DFT results

r²SCAN predicts that a native carbon interstitial neighboring a hydrogen interstitial defect (C(i)–H(i)) in 4H-SiC (P63mc) (4H polytype, charge -1, C1 symmetry, local vibrational mode: the 7th highest of 7 found about its light atoms, in a phonon gap) (remark: its lab check passed, but had no case like this; further local modes may be missing) has a harmonic vibrational frequency shift on substituting ¹³C for the defect's ¹²C of -3.4 cm-1.
r²SCAN predicts that a substitutional tellurium atom neighboring an oxygen interstitial defect (Te(Si)–O(i)) in diamond cubic Si (charge +2, C1 but nearly Cs symmetry, local vibrational mode: the 2nd highest of 2, mostly of atoms other than the defect's O) has a harmonic ¹⁶O → ¹⁸O isotope shift for the defect O atom of -1.4 cm-1.
r²SCAN gives carbon substituting for oxygen neighboring zirconium substituting for hafnium (CO–ZrHf) in monoclinic HfO2 (charge +3, at a 3-fold site of O, C1 symmetry, local vibrational mode: the 2nd highest of 2, mainly a stretch of O-C) (remark: its lab check passed, but had no case like this) a harmonic vibrational frequency shift on substituting ¹³C for the defect's ¹²C of -23.2 cm-1 and a ¹⁶O → ¹⁸O isotope shift of the harmonic frequency for an O atom 1.41 Å from the defect C atom of -13.6 cm-1.